[B3LYP-D4/C-PCM] the third intermediate in the aqueous cleavage of the Ge-Sn bond of GeF3-SnH3 (a cluster model of GeSn) by HF, 3 further explicit waters, etchant at 1 mol/L, associative path; at this point: with the bond broken and a new group on the center: internuclear distance of the scissile Ge–Sn bond to the leaving group = 4.808 Å, new-bond length d(Ge–O) = 1.927 Å, ∠(new bond, bond to LG) = 52 degrees
[B3LYP-D4/C-PCM] the second transition state in the aqueous cleavage of the Ge-Sn bond of GeH3-SnH3 (a cluster model of GeSn) by water, 3 further explicit waters, in pure water, direct path with no adduct; at this point: H transfer: internuclear distance of the scissile Ge–Sn bond to the leaving group = 4.435 Å, imaginary frequency magnitude = 1268 cm⁻¹
[B3LYP-D4/C-PCM] the second transition state in the aqueous oxidation of the Ge-Sn bond of GeF3-SnH3 (a cluster model of GeSn) by peracetic acid, 3 further explicit waters, etchant at 1 mol/L, multistep oxidation; at this point: Sn-O forms, Ge-Sn breaks and H transfer: internuclear distance of the scissile Ge–Sn bond to the leaving group = 3.665 Å, imaginary frequency magnitude = 58 cm⁻¹
[B3LYP-D4/C-PCM] third transition state in the aqueous oxidation of the Ge-Sn bond of GeF3-SnH3 (a cluster model of GeSn) by peracetic acid, 3 further explicit waters, etchant at 1 mol/L, multistep oxidation; at this point: H transfer: internuclear distance of the scissile Ge–Sn bond to the leaving group = 7.012 Å, imaginary frequency magnitude = 264 cm⁻¹